Simulation summary

At the r2SCAN+rVV10 level, a gain peak (mostly the antisymmetric deformation of CH3 bonded to Si) in the infrared difference spectrum (after less before, reacting groups only, field normal to the surface, 20 cm-1 line width) of the step SiMe3Cl → SiMe3* + Cl* on clean p(2×2)-reconstructed Si(100) surface with asymmetric dimers (cell area 1.2 nm²) (remark: the product may have lower forms) shows a wave number (harmonic) of 1445 cm-1. At the r2SCAN+rVV10 level, a gain peak (mostly the antisymmetric C-H stretch of CH3 bonded to C) in the infrared difference spectrum (after less before, reacting groups only, field normal to the surface, 20 cm-1 line width) of the step O-H* + Si(nPr)(OMe)3 → O-Si(nPr)(OMe)2* + MeOH on amorphous SiO2 slab bearing 4.1 OH per square nanometer of surface (cell area 1.5 nm²) (remark: such values missed their lab check in r2SCAN+rVV10; one small patch, and a learned potential made the glass; the product may have lower forms) shows a wave number (harmonic) of 3091 cm-1.